* ScGaN2 (No. 156), lattice parameters set to ScAlN2 values: PBE calculated bandgap 2.3 eV
* MgAuGa (No. 189), +2% (11-20) biaxial strain, out-of-plane dimension fixed: MS2 calculated bandgap 0.0 eV
* Na2TiMoO6 (No. 123): revPBE calculated bandgap 0.0 eV
* Cd3P2 (No. 224): PBE+rVV10L calculated bandgap 0.0 eV [experiment: Cd3P2 (tetragonal, P42/nmc): band gap 0.55 eV]